Simulation summary

Crystal; Space group; Case; Functional; Remark; Result
extra Rh atom in amorphous hydrogenated SiC (SiC:H) containing 42% H; -; E_F = E_CBM − E_g/2; HSE06 on r²SCAN geometries; "not checked against measurements; the glass is a bond-switching model; no lower charge was tried"; equilibrium charge state -1 e
amorphous SiO2 with 4.1 OH per nm²; -; "reaction O-H* + MoO2Cl2 → O-MoO2Cl* + HCl at a full inhibitor layer of CF3COOH (bound by CF3COOH + OH* → C2O2F3* + H2O; 3.4 per nm²), 1.45 nm² cell, gas at 10 Pa"; transition-state theory on r²SCAN+rVV10; "not checked against measurements; one patch of a glass that a learned potential made; the slab has a lower form; with estimated vibrations"; "Arrhenius activation energy at 400 °C, relative to the adsorbed state 1.26 eV; log10(A / s⁻¹) for the reaction from the adsorbed state at 400 °C 11.6; log10[k(400 °C)/s⁻¹] for the adsorbed precursor state reacting 2.1; log10 of the backward rate constant (s⁻¹) at 400 °C 9.0; lg of the reactive collision probability at the surface at 400 °C -11.4"
bare W(110); -; reaction CoCp(CO)2 → Co(C5H5)(CO)* + CO* (dissociative adsorption), 1.13 nm² cell; RPBE//r²SCAN+rVV10; not checked against measurements; "energy of adsorption before reaction, with negative values for bound states -2.06 eV; E_rxn (product vs. separated reactants) -2.64 eV; reaction energy relative to the separated reactants, product at the best site found -2.89 eV"
α-Al2O3(0001), hydroxylated, 15.3 bridging OH groups/nm²; -; "reaction O-H* + O-SiCl3* → (O)2SiCl2* + HCl (later ligand exchange; following O-H* + SiCl4 → O-SiCl3* + HCl; the grafted Si is bonded to one O of the surface), in-plane supercell area 1.37 nm²"; r²SCAN+rVV10; this method missed its lab check on barriers; "activation barrier 0.65 eV; ΔE‡_rev (adsorbed products) 0.27 eV; maximum uphill energy along the full pathway through desorption, from any state to any later one 0.91 eV"
EtI adsorbed on bare Cu2O(111); -; molecular adsorption, coverage 0.81 nm⁻²; r²SCAN+rVV10; -; "net Bader charge of the adsorbate 0.17 e; change in vacuum level on adsorption -0.84 eV"
the reaction Rh(hfac)* → Rh* + hfac* on Rh(111); -; hfac: hexafluoroacetylacetonate; r²SCAN+rVV10//rev-vdW-DF2; "this method puts whole depositions too far uphill; the slab's lower magnetic state isn't used"; reaction energy at infinite separation of the adsorbed species 0.03 eV
amorphous In-Ga-Zn oxide (In:Ga:Zn = 2:2:1); -; O atom (bonded to 2 In and 2 Ga at 1.90 to 2.33 Å), defect-free, quenched sample 1; HSE06 on r²SCAN geometries; "such values missed their lab check; a learned potential made the glass"; ¹⁷O quadrupole coupling constant (C_Q) -1.85 MHz
isolated system of two neutral germanium atoms; -; lowest electronic state found, head-on collision, vs. center-of-mass energy; scalar-relativistic LDA; not checked against measurements; "minimum interatomic separation R_min in a collision at 1000 eV 0.580 Å; minimum interatomic separation R_min in a collision at 3000 eV 0.4043 Å"
monoclinic HfO2; P21/c, monoclinic; defect pair of H at an interstitial site and a vacancy on the O sublattice (H_i–V_O), ground-state structure at each charge state q; HSE06; not checked against measurements; "ε(−1/−2) − E_v 5.45 eV; pressure dependence of the (-1/-2) level above E_V, d(E_T − E_V)/dP 11 meV/GPa; pressure coefficient of E_C − ε(-1/-2) -11 meV/GPa"
P at the (11-24)[1-100] symmetric tilt grain boundary in hcp Ru; -; most stable interstitial site, one solute atom per 0.65 nm²; r2SCAN; this method missed its lab check; solute binding energy relative to a substitutional site in bulk Ru, negative if bound -2.22 eV
ordered Hf0.5Zr0.5O2; Pc, monoclinic; defect pair of H at an interstitial site and Ti substituting for Hf (H_i–Ti_Hf), ordered alloy, ground-state structure in each charge state; DD-r²SCAN; "the supercell may bias an open shell's anisotropy; not checked against measurements"; "dE_f/dε_∥ ((001) biaxial strain, tension positive, charge state -2, E_F = E_VBM) -2 meV/%; strain coefficient of the formation energy for uniaxial stress along [100], tension positive, charge state q = -2, E_F = VBM 72 meV/%"
zinc-blende CdS; F-43m; interstitial Ti, in the growth that favours it most, with chemical potentials relative to the elements of -1.74 eV for Ti; r²SCAN with HSE06 band edges; "a lower state may be missing; an unsure finite-size correction; not checked against measurements"; "ΔE_f(q = +4) with the Fermi energy at the VBM -2.41 eV; ΔE_f(q = +3) with the Fermi energy at the VBM -1.85 eV; formation energy (E_F = E_g/2) 1.31 eV"
thin melt-quenched TiN liner on bcc Mo(110); -; 45 atoms/nm² layer, averaged over 2 samples, 112 Å² surface cell; r2SCAN; a learned potential made the layer; "mean Mo-N bond length between added atoms and substrate 2.13 Å; mean Mo-Ti bond length between added atoms and substrate 3.00 Å"
carbon-doped oxide (SiCOH) with one CH3 per Si (amorphous Si22C22O33H66 model); -; one H2O molecule, guest at the saddle point, in the migration bottleneck of one glass model, centred 1.62 Å from the nearest atom before gas insertion, tightest contact H to O 1.94 Å; r²SCAN+rVV10; the glass is a bond-switching model; "highest harmonic vibrational wavenumber of the guest in the rigid glass 3820 1/cm; ω_harm of the guest (2nd highest mode, fixed host) 3630 1/cm; harmonic wavenumber ν̃ of the 3rd highest guest mode in a rigid glass matrix 1620 1/cm; ω_harm of the guest (4th highest mode, fixed host) 610 1/cm; ω_harm of the guest (5th highest mode, fixed host) 310 1/cm; ω_harm of the guest (6th highest mode, fixed host) 260 1/cm"
aqueous cleavage of the Si-O bond of SiF2-O in the ring SiF2O(SiH2O)4 (a cluster model of SiO2) by HF with H3O⁺; -; associative reaction path, 1 M etchant as a preformed complex, 3 added explicit waters; ωB97M-V/SMD//B3LYP-D4; this method missed its lab check; "gas-phase electronic contribution to the activation free energy at 25 °C -17.1 kJ mol⁻¹; continuum solvation term of the activation Gibbs energy ΔG‡ at 25 °C -6.4 kJ mol⁻¹; zero-point energy contribution to the Gibbs free energy of activation at 25 °C 15.6 kJ mol⁻¹; thermal enthalpy term ΔH‡_therm of the Gibbs energy of activation at 25 °C -3.0 kJ mol⁻¹; entropy term (-TΔS) of the free energy barrier at 25 °C 64.5 kJ mol⁻¹"
monoclinic As2Se3; P21/c, monoclinic; Ta at an interstitial site (Ta_i); r²SCAN+rVV10; "the spin is unsure; a lower state may be missing"; "unpaired electron number in the q = +4 state 1; unpaired electron number in the q = +1 state 0.0; unpaired electron number in the q = -1 state 0.0; unpaired electron number in the q = -2 state 1; local magnetic moment on the Ta atom in charge state +4, within its PAW sphere 0.50 μ_B; local magnetic moment on the Ta atom in charge state -2, within its PAW sphere 0.17 μ_B"